Computed values

wurtzite SiGe [P63mc], (10-10) surface, 13.6 Å film, hydrogen-capped
functional: LDA
E_vac − E_VBM: 4.40 eV

Ge2SbAsTe5 [P3m1]
functional: GGA-PBE
remark: doubtful: it includes the strain energy of another functional's geometry
E_form: -0.07 eV per atom